Formula & Symmetry & Case & Functional & Result & measured \\
\hline
(010) Ga₂AlAs₃ surface & Imm2 & 6.0 Å thin film & HSE06@PBE & calculated smallest valence-to-conduction band gap at the same k-point 1.397 eV & - \\
zinc-blende SiGe & F-43m & - & PW91 & calculated maximum bandgap in the neighbourhood of the Fermi energy 0.651 eV; calculated energy of the lowest unoccupied state relative to the highest occupied state 0.651 eV & Si0.5Ge0.5 (alloy, amorphous): optical gap 1.45 eV (film, hydrogenated a-Si,Ge:H, about 50 at.% Ge, glow discharge, Tauc plot) \\